Calculated properties

We ran PW91 on hexagonal close-packed elemental ruthenium (remark: without LO-TO splitting) and found that its highest-frequency Γ mode without LO–TO splitting is 248 cm-1.

We ran DFT (LDA) on CrSb2 in Pnnm (remark: not the ground state) and found that its enthalpy of formation is 0.2 eV atom⁻¹.

When AlGaO3 in Cm (at p = 1.5 GPa) is calculated with PBEsol+D3(BJ), the electron band mass is 0.32 mₑ.

When MoN2Nb in P-3m1 is calculated with DFT-PBEsol, the calculated density is 8.860 g cm⁻³, the average nearest-neighbor distance is 2.176 Å, the a-axis length is 2.867 Å, the lattice parameter c is 5.712 Å and the avg. NN distance at the Nb site (6 neighbors) is 2.206 Å.

When Al4PAs2Sb in Pmm2 (+2% biaxial strain in the (001) plane) is calculated with DFT-PBEsol, the a-axis length is 4.146 Å, the lattice parameter b is 8.312 Å, the lattice parameter c is 5.601 Å, the calculated density is 3.531 g cm⁻³, the average nearest-neighbor distance is 2.459 Å and the min. P–1NN distance is 2.382 Å.

When B1 muriate of potash is calculated with PET-OMat-S (machine-learned potential), the G_VRH is 9.40 GPa, the modulus of elasticity (Hill average) is 23.96 GPa, the C11 is 37.38 GPa, the C12 is 7.91 GPa, the C44 is 6.90 GPa and the Voigt-Reuss-Hill Poisson ratio ν_VRH is 0.275. Measurements on it find a shear modulus of 10.2 GPa (polycrystal, 99% dense), a Young's modulus of 24 GPa (single crystal, 298 K, forged), a C11 of 40 GPa (NaCl type, single crystal), a C12 of 6.9 GPa (295 K), a C44 of 6.33 GPa (NaCl structure, single crystal, ultrasonic pulse superposition) and a Poisson's ratio of 0.274 (300 K, isotropic average from elastic constants).

When CN3Nb2Ti2 in Cmmm is calculated with PET-MAD-S 1.6 (machine-learned potential) (remark: without LO-TO splitting), the highest-frequency Γ mode without LO–TO splitting is 726 cm-1.

We ran DFT-PBE on Pt3Ru5 in Pmm2 (-1% [100] uniaxial strain) and found that its density of electronic states g(E) within roughly 0.2 eV on either side of the Fermi level is 1.201 states/eV per atom, its strain-induced change in total energy is 1.648 meV/atom and its applied uniaxial stress (σ > 0 for tension) is -3.722 GPa.